| Formula | Space group | Functional | Result |
|---|---|---|---|
| Ag5SeO6 | C2/m | r²SCAN | ρλ along the worst axis 277 ×10⁻¹⁶ Ω m² |
| CaPt2Au10 | Fmmm | r²SCAN | interband contribution to ε2 at 0.5 eV 49; interband contribution to ε2 at 0.75 eV 33; interband contribution to ε2 at 1 eV 35; interband contribution to ε2 at 1.25 eV 30; interband contribution to ε2 at 1.5 eV 27; interband contribution to ε2 at 2 eV 18 |